monoclinic HfO2 (#14), complex formed by Hf-site Al and Hf-site Ta (Al_Hf–Ta_Hf), charge -1, spin 1/2, about C1 symmetry, nucleus: Hf with 7 O at 2.03 to 2.25 Å, 3.38 Å from the atom with the most spin
functional: PBEsol on HSE06 geometries
remark: hardly checked against measurements for such a metal; the isotropic part lacks core polarization
¹⁷⁷Hf isotropic hyperfine parameter a_iso: 24.7 MHz
¹⁷⁷Hf dipolar HFC A_dip (A∥ = A_iso + 2A_dip): -0.54 MHz